First-principles data

Compound	Space group	Functional	Mean Bader charge (C) [e]	Mean Bader charge (H) [e]	Mean Bader charge (O) [e]	Mean Bader charge (N) [e]	Mean Bader charge (S) [e]
C₇H₁₄N₄O₅S	P1	r²SCAN+rVV10	0.62	0.35	-1.19	-0.83	-0.01